DFT results

We ran MACE-MPA-0 (machine-learned potential) on MgFeO2 (P4/mmm) and found that its isotropic shear modulus μ (Hill approximation) is 48.51 GPa, its isotropic Young's modulus in the Voigt–Reuss–Hill (VRH) scheme is 129.3 GPa, its C11 is 226.1 GPa, its C12 is 68.34 GPa, its C13 is 104.8 GPa and its C33 is 157.9 GPa.

When S2ScTl (R-3m) is calculated with PET-MAD-S 1.6 (machine-learned potential), the isotropic shear modulus μ (Hill approximation) is 29.77 GPa, the isotropic Young's modulus in the Voigt–Reuss–Hill (VRH) scheme is 73.23 GPa, the C11 is 96.35 GPa, the C12 is 24.39 GPa, the C13 is 25.00 GPa and the C33 is 69.81 GPa.

We ran MACE-MPA-0 (machine-learned potential) on Br4KNaTl2 (P2/m) and found that its isotropic shear modulus μ (Hill approximation) is 7.20 GPa, its isotropic Young's modulus in the Voigt–Reuss–Hill (VRH) scheme is 19.08 GPa, its VRH Poisson's ratio is 0.325, its vL (polycrystal) is 2.463 km/s, its transverse elastic wave velocity in the polycrystal is 1.254 km/s and its elastic-constant Debye temperature TD is 126.9 K.

We ran MACE-MPA-0 (machine-learned potential) on AgAu4Sn (F-43m) and found that its isotropic shear modulus μ (Hill approximation) is 15.13 GPa, its isotropic Young's modulus in the Voigt–Reuss–Hill (VRH) scheme is 43.02 GPa, its C11 is 101.5 GPa, its C12 is 86.67 GPa, its C44 is 24.25 GPa and its VRH Poisson's ratio is 0.422.

When NbSiBi (P4/nmm) is calculated with PET-MAD-S 1.6 (machine-learned potential), the isotropic shear modulus μ (Hill approximation) is 66.93 GPa, the isotropic Young's modulus in the Voigt–Reuss–Hill (VRH) scheme is 167.5 GPa, the C11 is 194.7 GPa, the C12 is 88.93 GPa, the C13 is 89.63 GPa and the C33 is 119.2 GPa.

We ran SevenNet-0+D3(BJ) (machine-learned potential) on AsO3Sc (R3m) and found that its isotropic shear modulus μ (Hill approximation) is 29.47 GPa, its isotropic Young's modulus in the Voigt–Reuss–Hill (VRH) scheme is 79.62 GPa, its C11 is 165.9 GPa, its C12 is 99.53 GPa, its C13 is 54.31 GPa and its C33 is 100.7 GPa.

When Au2Br2CsF4Rb (Cm) is calculated with PET-MAD-S 1.6 (machine-learned potential), the isotropic shear modulus μ (Hill approximation) is 6.36 GPa, the isotropic Young's modulus in the Voigt–Reuss–Hill (VRH) scheme is 16.44 GPa, the VRH Poisson's ratio is 0.293, the vL (polycrystal) is 2.038 km/s, the transverse elastic wave velocity in the polycrystal is 1.103 km/s and the elastic-constant Debye temperature TD is 122.2 K.

When LaPtI (P-3m1) is calculated with MACE-MPA-0+D3(BJ) (machine-learned potential), the isotropic shear modulus μ (Hill approximation) is 8.53 GPa, the isotropic Young's modulus in the Voigt–Reuss–Hill (VRH) scheme is 23.03 GPa, the C11 is 48.64 GPa, the C12 is 29.99 GPa, the C13 is 14.30 GPa and the C33 is 29.81 GPa.

We ran MACE-MPA-0+D3(BJ) (machine-learned potential) on CuMgP (F-43m) and found that its isotropic shear modulus μ (Hill approximation) is 44.01 GPa, its isotropic Young's modulus in the Voigt–Reuss–Hill (VRH) scheme is 114.5 GPa, its C11 is 144.8 GPa, its C12 is 71.19 GPa, its C44 is 49.61 GPa and its VRH Poisson's ratio is 0.301.

We ran PET-MAD-S 1.6 (machine-learned potential) on MgZnK2F6 (Fm-3m) and found that its isotropic shear modulus μ (Hill approximation) is 45.47 GPa, its isotropic Young's modulus in the Voigt–Reuss–Hill (VRH) scheme is 115.1 GPa, its C11 is 148.3 GPa, its C12 is 48.79 GPa, its C44 is 42.83 GPa and its VRH Poisson's ratio is 0.266.

When C4HfSnTi2 (P3m1) is calculated with SevenNet-0 (machine-learned potential), the isotropic shear modulus μ (Hill approximation) is 38.43 GPa, the isotropic Young's modulus in the Voigt–Reuss–Hill (VRH) scheme is 105.4 GPa, the C11 is 228.0 GPa, the C12 is 154.4 GPa, the C13 is 109.7 GPa and the C33 is 130.0 GPa.

When Al3IrRh2 (P4/mmm) is calculated with PET-OMAD-S (machine-learned potential), the isotropic shear modulus μ (Hill approximation) is 104.5 GPa, the isotropic Young's modulus in the Voigt–Reuss–Hill (VRH) scheme is 267.5 GPa, the C11 is 319.2 GPa, the C12 is 144.0 GPa, the C13 is 145.1 GPa and the C33 is 313.1 GPa.

When tristrontium aluminate (Sr3Al2O6) (I4/mmm) is calculated with rigid-ion Morse (force field), the isotropic shear modulus μ (Hill approximation) is 35.81 GPa, the isotropic Young's modulus in the Voigt–Reuss–Hill (VRH) scheme is 97.71 GPa, the C11 is 157.9 GPa, the C12 is 154.1 GPa, the C13 is 64.43 GPa and the C33 is 202.2 GPa.

When Hg3Se5TeZn3 (P3m1) is calculated with Stillinger-Weber (force field), the isotropic shear modulus μ (Hill approximation) is 21.73 GPa, the isotropic Young's modulus in the Voigt–Reuss–Hill (VRH) scheme is 58.12 GPa, the C11 is 95.86 GPa, the C12 is 46.94 GPa, the C13 is 40.85 GPa and the C33 is 87.52 GPa.

We ran MACE-MPA-0+D3(BJ) (machine-learned potential) on CaOBr (C2/m) and found that its isotropic shear modulus μ (Hill approximation) is 11.03 GPa, its isotropic Young's modulus in the Voigt–Reuss–Hill (VRH) scheme is 28.08 GPa and its VRH Poisson's ratio is 0.273.

We ran PET-OMAD-S (machine-learned potential) on NbPdSi (Pnma) and found that its isotropic shear modulus μ (Hill approximation) is 80.27 GPa, its isotropic Young's modulus in the Voigt–Reuss–Hill (VRH) scheme is 211.3 GPa, its VRH Poisson's ratio is 0.316, its vL (polycrystal) is 5.924 km/s, its transverse elastic wave velocity in the polycrystal is 3.071 km/s and its elastic-constant Debye temperature TD is 416.9 K.

When GaNi2Pt (I-4m2) is calculated with MACE-MPA-0 (machine-learned potential), the isotropic shear modulus μ (Hill approximation) is 60.71 GPa, the isotropic Young's modulus in the Voigt–Reuss–Hill (VRH) scheme is 164.5 GPa, the C11 is 249.8 GPa, the C12 is 157.8 GPa, the C13 is 167.7 GPa and the C33 is 219.8 GPa.

We ran DFT-PBEsol on Bi2Fe2O7 (C2/m) and found that its isotropic shear modulus μ (Hill approximation) is 23.27 GPa, its isotropic Young's modulus in the Voigt–Reuss–Hill (VRH) scheme is 59.23 GPa, its largest local spin magnetic moment μ_spin is 2.228 Bohr magnetons, its VRH Poisson's ratio is 0.273, its vL (polycrystal) is 3.451 km/s and its transverse elastic wave velocity in the polycrystal is 1.929 km/s.

When CaCd2S4Zn (R3m) is calculated with PET-MAD-S 1.6 (machine-learned potential) (remark: doubtful: the cell is unstable against strain in DFT), the isotropic shear modulus μ (Hill approximation) is 6.51 GPa, the isotropic Young's modulus in the Voigt–Reuss–Hill (VRH) scheme is 18.82 GPa, the C11 is 78.09 GPa, the C12 is 45.55 GPa, the C13 is 40.04 GPa and the C33 is 100.4 GPa.

We ran PET-OMAD-S+D3(BJ) (machine-learned potential) on Al7As2Sb5 (R3m) and found that its isotropic shear modulus μ (Hill approximation) is 29.24 GPa, its isotropic Young's modulus in the Voigt–Reuss–Hill (VRH) scheme is 75.19 GPa, its C11 is 102.3 GPa, its C12 is 37.84 GPa, its C13 is 33.38 GPa and its C33 is 112.9 GPa.

We ran SevenNet-l3i5 (machine-learned potential) on LuO4Sb (C2/c) and found that its isotropic shear modulus μ (Hill approximation) is 76.10 GPa, its isotropic Young's modulus in the Voigt–Reuss–Hill (VRH) scheme is 194.5 GPa, its maximum phonon frequency at Γ (simulation cell) is 721.4 cm-1, its VRH Poisson's ratio is 0.278, its vL (polycrystal) is 5.487 km/s and its transverse elastic wave velocity in the polycrystal is 3.044 km/s.

When AgF4Sb (P4/mmm) is calculated with DFT-PBEsol, the isotropic shear modulus μ (Hill approximation) is 25.14 GPa, the isotropic Young's modulus in the Voigt–Reuss–Hill (VRH) scheme is 68.66 GPa, the C11 is 139.6 GPa, the C12 is 75.05 GPa and the C13 is 57.48 GPa.

We ran MACE-MPA-0 (machine-learned potential) on La2MgZn (Fm-3m) and found that its isotropic shear modulus μ (Hill approximation) is 20.63 GPa, its isotropic Young's modulus in the Voigt–Reuss–Hill (VRH) scheme is 52.61 GPa, its C11 is 53.67 GPa, its C12 is 31.69 GPa, its C44 is 31.40 GPa and its VRH Poisson's ratio is 0.275.

When Cd6S3Se2Te (P-4m2) is calculated with DFT-PBEsol, the isotropic shear modulus μ (Hill approximation) is 15.83 GPa, the isotropic Young's modulus in the Voigt–Reuss–Hill (VRH) scheme is 43.26 GPa, the C11 is 82.19 GPa, the C12 is 33.55 GPa and the C13 is 47.69 GPa.